DFT results

GaBr3 (gallium bromide) (P2_1/c) | SCAN | a-axis lattice constant 8.982 Å | b 5.698 Å | length of lattice vector c 11.118 Å | unit-cell angle β 107.89 degrees